First-principles data

We ran HSE06 on a carbon-site vacancy in zinc-blende carborundum (minimum-energy configuration at every charge state) (remark: not checked against measurements) and found that its P_min (q = 0), lowest principal value of the elastic dipole tensor Pij (P > 0 for expansion) is -10.9 eV, its P2 (q = 0), elastic dipole tensor eigenvalue with P1 ≤ P2 ≤ P3 (positive for expansion) is -10.9 eV and its largest principal value of the elastic dipole tensor in charge state 0 (positive for lattice expansion) is 12.0 eV. We ran r2SCAN on a vacancy of O next to a vacancy of O in HfO2 (Pca21) (in its lowest form at each charge) (remark: the supercell may bias an open shell's anisotropy; not checked against measurements) and found that its P_min (q = +1, EF at VBM), lowest principal value of the elastic dipole tensor Pij (P > 0 for expansion) is -5.4 eV, its intermediate principal component of the defect elastic dipole in charge state +1, Fermi energy at the valence-band maximum, positive for a defect that expands the host is -3.5 eV and its maximum eigenvalue of the elastic dipole tensor Pij for q = +1 and EF = E_VBM (positive = expansive) is -2.6 eV.